First-principles data

PBE predicts that PtCo3Si4 (space group R3) (remark: doubtful: the average over energy may be far from the value at the Fermi level itself, and can even change the other way) has a density of states within about 0.4 eV of the Fermi level of 0.354 states/eV per atom.
PBE+D3(BJ) predicts that Mg substituting for Zn (12-fold site) in SrZn13 (space group Fm-3c) (1 in 26) has a density of states within about 0.4 eV of the Fermi level of 0.158 states/eV per atom.
PBEsol+D3(BJ) predicts that a Cd_In center (site 1 of 3) in ordered In0.5Ga0.5Te (space group Pm) (x_Cd = 16.7%) has a density of states within about 0.4 eV of the Fermi level of 0.393 states/eV per atom.
r2SCAN+rVV10 gives a Mg_Ti center in AlTi (space group C2/m) (1 of 18 replaced) a density of states within about 0.4 eV of the Fermi level of 0.593 states/eV per atom.
PBEsol gives Ga substituting for Al in Heusler VMn2Al (space group Fm-3m) (1 in 8) (remark: doubtful) a density of states within about 0.4 eV of the Fermi level of 0.694 states/eV per atom, a spin polarisation near the Fermi level of -75.27 %, a net spin moment of the cell of 15.82 μB and a largest spin moment on one atom of 1.340 μB.
rev-vdW-DF2 predicts that a neutral Te-on-Hf antisite in HfMoSe3Te (space group P3m1) (24-atom cell) has a density of states within about 0.4 eV of the Fermi level of 0.343 states/eV per atom.
TPSS gives a Nb_Zr center in ZrP2 (space group Pnma) (1 of 8 replaced) a density of states within about 0.4 eV of the Fermi level of 0.233 states/eV per atom.
rev-vdW-DF2 gives SnHf3Se8 (space group P-3m1) a density of states within about 0.4 eV of the Fermi level of 0.189 states/eV per atom.
PBE predicts that Sn2TaS6 (space group P-3m1) has a density of states within about 0.4 eV of the Fermi level of 0.209 states/eV per atom.
LDA predicts that a neutral H_i center in W2B (space group I4/mcm) (24-atom supercell) has a density of states within about 0.4 eV of the Fermi level of 0.530 states/eV per atom.
LDA gives W3TaS4Se4 (space group P3m1) a density of states within about 0.4 eV of the Fermi level of 0.198 states/eV per atom.
PBEsol predicts that a neutral N interstitial in Ti6SeS5 (space group P-6m2) (36-atom cell) has a density of states within about 0.4 eV of the Fermi level of 0.585 states/eV per atom.
PBE gives Pt2Pd3La (space group P6/mmm) a density of states within about 0.4 eV of the Fermi level of 0.720 states/eV per atom.
vdW-DF-cx predicts that NbZrC2 (space group R-3m) has a density of states within about 0.4 eV of the Fermi level of 0.306 states/eV per atom.
LDA gives As substituting for S in TaMoS2Te2 (space group P-6m2) (1 in 8) a density of states within about 0.4 eV of the Fermi level of 0.506 states/eV per atom.
PBEsol predicts that a F_O center in IrO2 (space group P4_2/mnm) (1 of 16 replaced) has a density of states within about 0.4 eV of the Fermi level of 0.457 states/eV per atom.
r2SCAN+rVV10 gives MoPtSe3Te (space group P3m1) a density of states within about 0.4 eV of the Fermi level of 0.435 states/eV per atom.
PBE predicts that substitutional vanadium in bcc Cr (x_V = 12.5%) (remark: doubtful) has a density of states within about 0.4 eV of the Fermi level of 0.659 states/eV per atom.
PBE+D3(BJ) predicts that a neutral O_i center in MoTaSe4 (space group P-6m2) (24-atom supercell) has a density of states within about 0.4 eV of the Fermi level of 0.221 states/eV per atom.
r2SCAN+D3(BJ) predicts that AsP3 (space group R-3m) has a density of states within about 0.4 eV of the Fermi level of 0.150 states/eV per atom, an energy of mixing from As and P in the R-3m structure of 32.63 meV/atom and a Poisson's ratio (Hill average) of 0.192.
r2SCAN predicts that V substituting for Ti (8-fold site) in Ti5Ge3 (space group P63/mcm) (10% V) has a density of states within about 0.4 eV of the Fermi level of 0.634 states/eV per atom.
vdW-DF-cx gives a neutral V_Cu center in TiCuNa2S4 (space group P-6m2) (32-atom supercell) a density of states within about 0.4 eV of the Fermi level of 0.621 states/eV per atom.
r2SCAN+rVV10 gives a Ga_Al center (next to 6 Al, 2 Co, 2 Rh and 4 Ru) in Al6CoRhRu4 (space group P4mm) (x_Ga = 16.7%) (remark: doubtful) a density of states within about 0.4 eV of the Fermi level of 0.484 states/eV per atom.
PBE predicts that a Fe_Al center (site 5 of 5) in ordered W0.5Mo0.5Al5 (space group P312) (1 of 40 replaced) has a density of states within about 0.4 eV of the Fermi level of 0.260 states/eV per atom, a spin polarisation near the Fermi level of -3.50 % and a largest spin moment on one atom of 2.291 μB.